RuPtO4 [#65], F_O defect (next to 1 Pt and 2 Ru), 1 in 16 by GGA-PBEsol → N(E) within ~0.4 eV of EF 0.552 states/eV per atom
Ni3Al5 [#12], neutral v_Al defect (next to 7 Al and 5 Ni), 32-atom cell by r2SCAN meta-GGA → N(E) within ~0.4 eV of EF 0.394 states/eV per atom
ordered SnS1.5Te0.5 [#46], Bi_Sn defect (next to 4 S and 2 Te), 25% Bi by GGA-PBEsol → N(E) within ~0.4 eV of EF 0.283 states/eV per atom
Si2CGe [P3m1], neutral C vacancy (site 1 of 3), 36-atom cell by DFT-LDA → N(E) within ~0.4 eV of EF 0.235 states/eV per atom
GaAlNAs [#156], neutral v_As defect (next to 1 Al and 3 Ga), 32-atom cell by GGA-PBE (remark: doubtful) → N(E) within ~0.4 eV of EF 0.214 states/eV per atom
Mg3Cu2As2Te [#123], neutral v_Te defect, 32-atom cell by GGA-PBEsol → N(E) within ~0.4 eV of EF 0.316 states/eV per atom
SrCu2O3 [#59] by WC → N(E) within ~0.4 eV of EF 0.310 states/eV per atom
Ta2F [#69] by GGA-PBEsol → N(E) within ~0.4 eV of EF 0.663 states/eV per atom